{"formula": "GaAl3P4", "sg": "P-43m, #215", "case": "substitutional Sb on the Al site, an ordered alloy", "xc": "r2SCAN meta-GGA", "QTAIM charge of the Sb atom with the defect in the +2 charge state [e]": 0.87, "QTAIM charge of the Sb atom with the defect in the +1 charge state [e]": 0.81, "QTAIM charge of the Sb atom with the defect in the 0 charge state [e]": 0.77}